First-principles data

According to SOGGA11, the Pb_Ag defect (5-fold site) in Ag₂Cr₂O₇ (silver(I) dichromate) in P1̄ (substitution level 1/8) (remark: doubtful: it includes the strain energy of another functional's geometry) has an energy of substitution of -1.39 eV. According to DFT-LDA, the (100) surface of La2Ni4P3 in I-4m2 (7.9 Å film) has an E_vac − E_F of 3.89 eV. According to GAM, the neutral V_Ga defect (site 3 of 4) in ordered GaSe₀.₇₅S₀.₂₅ in Pmc2₁ (32-atom supercell, elemental reference states) (remark: doubtful: it includes the strain energy of another functional's geometry) has a formation enthalpy of 2.02 eV. According to MACE-MPA-0 (machine-learned potential), TiCuAl₄ in I4/mmm has a ΔE_f of -0.05 eV/atom. According to r2SCAN meta-GGA, Co₄Pt₃ in I4/mmm has an a-axis length of 2.673 angstrom, a lattice parameter c of 25.23 angstrom, a D_calc of 15.12 g cm⁻³, a ⟨d_NN⟩ of 2.528 angstrom and a minimum distance between any two atoms of 2.447 angstrom. At the AM05 level, Ti₄AuN₃ in P6₃/mmc shows an electronic DOS in a window of about ±0.4 eV centered on the Fermi energy of 0.468 states/eV per atom. At the DFT (PBEsol) level, a (101)-oriented film of Au₂In (roughly 9 Å in thickness, outermost In sites occupied by Sn) shows a ⟨d_NN⟩ of 2.752 angstrom, a thickness t measured between outermost atomic centres of 7.626 angstrom and a substituent–host nearest-neighbor distance in the film of 2.743 angstrom. According to vdW-DF-C09, La substituting for Sc in Sc3Ir2Ga3 in P31m (1 in 9) has an electronic DOS in a window of about ±0.4 eV centered on the Fermi energy of 0.531 states/eV per atom. At the r2SCAN meta-GGA level, the Ag_Fe defect (next to 4 Fe and 4 Ge) in D03 Fe₃Ge (with 16.7% silver) shows an electronic DOS in a window of about ±0.4 eV centered on the Fermi energy of 0.522 states/eV per atom, a spin polarisation in the vicinity of the Fermi level of -36.33 %, a M_tot per cell of 13.11 μB and a maximum local spin moment of 2.869 μB. At the r2SCAN meta-GGA level, a neutral Cu-on-Ge antisite (site 1 of 3) in Ca2Cu3AlGe4 in P-4m2 (30-atom cell) shows a max. displacement of host atoms of 0.134 angstrom. According to r2SCAN+rVV10, a sheet of Ag2TcI6 in R-3 (2 layers) has a cleavage energy of 0.29 J m-2. At the r2SCAN meta-GGA level, the Ti_Nb defect in A15 triniobium aluminide in Pm3̄n (substitution level 1/24) shows an energy of substitution of -0.11 eV.